DFT results

Calculations on hexagonal TaSi₂(112̄0) surface (10.3 Å film) with r²SCAN yield a mean nearest-neighbour (NN) spacing of 2.545 Å, a slab thickness between the outermost nuclei of 9.369 Å and a shortest interatomic distance of 2.451 Å.
With PBEsol, we obtain for TiSiC₂ (#115) a c33 of 307.0 GPa, a c44 of 63.59 GPa, a ν_VRH of 0.333, an isotropic aggregate VP of 8.975 km s⁻¹, a transverse wave speed cT in a polycrystalline solid of 4.490 km s⁻¹ and a θD from the mean sound velocity of 662.5 K.
With r²SCAN, we obtain for Sr₂CaRuO₆ (#225) (remark: not the ground state) a D_calc of 4.976 g/cm³, a mean nearest-neighbour (NN) spacing of 2.128 Å, a lattice parameter a of 8.196 Å and an average nearest-neighbor distance around Sr (CN = 12) of 2.902 Å.
Calculations on the (110) surface of Y5PdCu4 (P4/mmm) (9.7 Å film) with SOGGA (remark: doubtful: it includes the strain energy of another functional's geometry) yield an E_surf of 1.25 J/m2.
With SevenNet-0 (machine-learned potential), we obtain for Ni₂AgCu₅ (#25) an average volume per atom of 12.3 Å^3/atom.
With PBEsol, we obtain for Sr3CaAg8 (C2) an average volume per atom of 24.0 Å^3/atom.
Calculations on a neutral N vacancy (site 2 of 2) in Zr4N3 (C2/m) (42-atom cell, Zr-rich) with r2SCAN+SOC (remark: doubtful: it includes the strain energy of another functional's geometry) yield a formation energy of 0.02 eV.
With HSE06, we obtain for the (001) surface of AuAlS2 (C2/c) (8.8 Å film) a conduction band minimum below the vacuum level of 3.42 eV.
Calculations on SrAgCrTe₃(010) surface (#11) (8.4 Å film) with BEEF-vdW yield a theoretical bandgap energy of 0.00 eV.
Calculations on LaY₂ScIn₄ (#166) with PET-OMAD-S (machine-learned potential) yield a Voigt–Reuss–Hill shear modulus of 13.12 GPa, a VRH Young's modulus of 36.62 GPa, a c11 of 99.49 GPa, a c12 of 46.17 GPa, a c13 of 32.87 GPa and a c33 of 106.3 GPa.
With PBEsol+DMFT, we obtain for Ca₃VN₃ (#63) a largest screened d-shell local moment in the paramagnetic phase of 0.030 μB and a maximum instantaneous local moment of a d shell of 1.516 μB.
With PBEsol, we obtain for GdRuSi(100) surface (#129) (4.2 Å film) a near-Fermi-level density of states (DOS, window half-width ≈ 0.2 eV) of 1.057 states/eV per atom, an electron spin polarization in an energy window around EF of -3.82 % and a maximum local spin moment of 6.779 μB.
Calculations on a neutral Mg vacancy in Mg2SiTe4 (I-42m) (56-atom cell) with r²SCAN yield an average outward movement of the atoms coordinating the defect site of -0.266 Å and a largest host-atom relaxation distance of 0.293 Å.
Calculations on Ru₃CoAl₄(100) surface (#139) (6.2 Å film) with PBEsol yield a magnetization M of 0.11 μ_B/atom.
With AM05, we obtain for Cd substituting for Al in YAlGeO5 (Pbam) (1 in 4) (remark: doubtful: it includes the strain energy of another functional's geometry) a substitutional energy of 8.06 eV.
Calculations on the V_Ta[0] defect in a sheet of Ta₃CSe₃ (28-atom cell) with r²SCAN yield a theoretical HOMO-LUMO energy gap ΔEHL of 0.000 eV.